DFT results

ZrHfMg2O6 in P4/mmm | DFT (PBEsol) | mean electron effective mass 0.24 m_e